Computed values

Compound  System  Method  Bonded Al–N distance [Å]  d(Al–Rh_surf) [Å]  Height z (z = 0 at the top heavy atom of the adsorbate-free surface) [Å]
clean Rh(111)  Al atom (bonded to 3 N, and to 3 Rh of the surface) of intact adsorbed Al(NMe2)3, coverage 1.01 × 10¹⁴ cm⁻²  r²SCAN+rVV10  1.90  2.50  2.1